Computed values

At the DFT-LDA level, NbMoCo6 [P-6m2] (remark: doubtful: it includes the strain energy of another functional's geometry) shows an energy of formation of -0.18 eV/atom.